formula & case & functional & remark & result \\
\hline
atomic Cl adsorbed on Si-terminated IrSi(011) (axes b < a < c) precovered with 7.6 Si per nm² & slab area 1.57 × 10⁻¹⁴ cm² per cell & RPBE//rev-vdW-DF2 & the same calculation in rev-vdW-DF2 missed its lab check on clean surfaces; the surface itself rearranges & adsorption energy (negative if bound) -3.26 eV; change in adsorption energy from the clean surface (positive if weaker) 0.03 eV \\
gaseous AsF2Cl & name: chlorodifluoroarsine & G0W0@ωB97X-D3(BJ)//ωB97X-D3(BJ) & - & binding energy of occupied level 1 (counted from the highest, with levels of like energy grouped) 11.9 eV; binding energy of occupied level 2 (counted from the highest, with levels of like energy grouped) 12.6 eV; binding energy of occupied level 3 (counted from the highest, with levels of like energy grouped) 12.8 eV; binding energy of occupied level 4 (counted from the highest, with levels of like energy grouped) 15.1 eV; binding energy of occupied level 5 (counted from the highest, with levels of like energy grouped) 15.2 eV; binding energy of occupied level 6 (counted from the highest, with levels of like energy grouped) 15.7 eV \\